DFT results

the reaction SiBr3N(CH3)2* → SiBr2N(CH3)2* + Br* on Si-terminated hexagonal MoSi2(10-11)
functional: harmonic transition-state theory on RPBE//rev-vdW-DF2
remark: the surface itself rearranges; the saddle is mainly another motion than the bond's breaking
log10 of the backward rate constant in site⁻¹ s⁻¹ at 300 °C and unit coverages: -0.7

the reaction Ru(PF3)5* → Ru(PF3)4* + PF3* on Ru(0001) precovered with 3.8 N per nm², 1.59 nm² cell
functional: harmonic transition-state theory on r²SCAN+rVV10//rev-vdW-DF2
remark: the same calculation in rev-vdW-DF2 missed its lab check on clean surfaces' barriers; an adsorbed state may be short-lived; the barrier may be too high, as the path starts above the reactants' lowest state; further bonds break past the saddle
log10 of the backward rate constant in site⁻¹ s⁻¹ at 300 °C and unit coverages: -17.3

the reaction Ru(cyclo[C(CHCH3)CHCHCHCH])(EtCp)* → Ru(EtCp)* + cyclo[C(CHCH3)CHCHCHCH]* on Al-terminated RuAl(100)
functional: harmonic transition-state theory on rev-vdW-DF2
remark: this method missed its lab check on barriers
log10 of the backward rate constant in site⁻¹ s⁻¹ at 300 °C and unit coverages: 1.0

the reaction CH2CHCHC* → CHCHCHC* + H* on Si-terminated tetragonal WSi2(112)
functional: harmonic transition-state theory on optB88-vdW//rev-vdW-DF2
remark: the same calculation in rev-vdW-DF2 missed its lab check on barriers
log10 of the backward rate constant in site⁻¹ s⁻¹ at 300 °C and unit coverages: 3.3

surface step NH3* + O* → NH2* + OH* on γ-TiAl(110) terminated by Al
functional: harmonic transition-state theory on optB88-vdW//rev-vdW-DF2
remark: the same calculation in rev-vdW-DF2 missed its lab check on barriers; the surface itself rearranges
log10 of the backward rate constant in site⁻¹ s⁻¹ at 300 °C and unit coverages: 8.6

reaction Rh(cod)(Cp)* + O* → Rh(cyclo[CH2CH2CHCHCH2CHCHCH])(Cp)* + OH* on Rh(111), cod: 1,5-cyclooctadiene
functional: harmonic transition-state theory on optB88-vdW//rev-vdW-DF2
remark: the same calculation in rev-vdW-DF2 missed its lab check on barriers; a bond is so stretched that an adsorbate may be little more than its pieces; DFT didn't follow the whole path
log10 of the backward rate constant in site⁻¹ s⁻¹ at 300 °C and unit coverages: -8.9

reaction TiF4* + Si* → TiF3* + SiF* on Si-terminated C54-TiSi2(111)
functional: harmonic transition-state theory on RPBE//rev-vdW-DF2
remark: the saddle is only one stage's, and another may be higher; DFT didn't follow the whole path
log10 of the backward rate constant in site⁻¹ s⁻¹ at 300 °C and unit coverages: 7.4

*CH2CH2I → *CH2CHI + *H over Cu(111)
functional: harmonic transition-state theory on RPBE//rev-vdW-DF2
remark: only an estimate, as no saddle converged; a reactant or product has no intact minimum
log10 of the backward rate constant in site⁻¹ s⁻¹ at 300 °C and unit coverages: 4.6

reaction IrCp(CO)2* + O* → IrCp(CO)* + CO2* on Ir(111)
functional: harmonic transition-state theory on optB88-vdW//rev-vdW-DF2
remark: the same calculation in rev-vdW-DF2 missed its lab check on barriers; a lower minimum than the products' lies just after the saddle; only an estimate, as no saddle converged
log10 of the backward rate constant in site⁻¹ s⁻¹ at 300 °C and unit coverages: 7.0

reaction Al(acac)(CH3)2* → Al(acac)(CH3)* + CH3* on Al/Ir-terminated IrAl(110), acac: acetylacetonate
functional: harmonic transition-state theory on rev-vdW-DF2
remark: this method missed its lab check on barriers
log10 of the backward rate constant in site⁻¹ s⁻¹ at 300 °C and unit coverages: 4.8
log10 of the probability of reaction per surface impingement from the gas at 300 °C: 0.0

*MoOCl4 → *MoCl4 + *O over Mo(111)
functional: harmonic transition-state theory on rev-vdW-DF2
remark: this method missed its lab check on barriers; it probably has a faster way to split; only an estimate, as no saddle converged; a reactant or product has no intact minimum
log10 of the backward rate constant in site⁻¹ s⁻¹ at 300 °C and unit coverages: 8.2

the reaction SiHI3* → SiI3* + H* on Si-terminated NbSi2(10-12)
functional: harmonic transition-state theory on rev-vdW-DF2
remark: this method missed its lab check on barriers; the path may rise further; only an estimate, as no saddle converged
log10 of the backward rate constant in site⁻¹ s⁻¹ at 300 °C and unit coverages: 6.6
log10 of the probability of reaction per surface impingement from the gas at 300 °C: 0.0

CH3C(C)NC* → CH3CC* + CN* on Al/Co-terminated CoAl(110)
functional: harmonic transition-state theory on RPBE//rev-vdW-DF2
log10 of the backward rate constant in site⁻¹ s⁻¹ at 300 °C and unit coverages: 3.7

surface reaction Al(CH3)3Cl_ads → Al(CH3)2Cl_ads + CH3_ads over W(110)
functional: harmonic transition-state theory on RPBE//rev-vdW-DF2
remark: the barrier may be far too high, as the path may not begin at the reactant's lowest pose; the path may not begin at the reactant's pose
log10 of the backward rate constant in site⁻¹ s⁻¹ at 300 °C and unit coverages: -0.4

reaction Cu(CH3)* + H* → Cu* + CH4* on Al-terminated θ-CuAl2(001)
functional: harmonic transition-state theory on optB88-vdW//rev-vdW-DF2
remark: the same calculation in rev-vdW-DF2 missed its lab check on barriers; the surface itself rearranges; the saddle is only one stage's, and another may be higher; DFT didn't follow the whole path
log10 of the backward rate constant in site⁻¹ s⁻¹ at 300 °C and unit coverages: 1.8

the reaction PtCl2(CO)2* + Si* → PtCl(CO)2* + SiCl* on Si-terminated PtSi(011) (axes b < a < c)
functional: harmonic transition-state theory on RPBE//rev-vdW-DF2
remark: a bond is so stretched that an adsorbate may be little more than its pieces; the saddle has no imaginary mode on a rigid slab
log10 of the backward rate constant in site⁻¹ s⁻¹ at 300 °C and unit coverages: -3.6

elementary step NiCl2* + SiH3* → NiCl* + SiH3Cl* on Ni/Si-terminated NiSi(111)
functional: harmonic transition-state theory on RPBE//rev-vdW-DF2
remark: further bonds break past the saddle
log10 of the backward rate constant in site⁻¹ s⁻¹ at 300 °C and unit coverages: 11.3

elementary step Al(CH3CH(CH2)CH3)2* + ScI3* → Al(CH3CH(CH2)CH3)2I* + ScI2* on Al3Sc(111) with mixed Al/Sc termination
functional: harmonic transition-state theory on RPBE//rev-vdW-DF2
remark: an adsorbate has partly split; close to its periodic image, so may depend on the cell's size
log10 of the backward rate constant in site⁻¹ s⁻¹ at 300 °C and unit coverages: 7.5

the reaction TaBr3* → TaBr2* + Br* on Si-terminated TaSi2(10-12)
functional: harmonic transition-state theory on r²SCAN+rVV10//rev-vdW-DF2
remark: the same calculation in rev-vdW-DF2 missed its lab check on barriers
log10 of the backward rate constant in site⁻¹ s⁻¹ at 300 °C and unit coverages: 8.8

surface reaction SiN_ad → N_ad + Si_ad on the Ni termination of δ-Ni2Si(100) (unit cell with b < a < c)
functional: harmonic transition-state theory on RPBE//rev-vdW-DF2
remark: the surface itself rearranges
log10 of the backward rate constant in site⁻¹ s⁻¹ at 300 °C and unit coverages: 6.5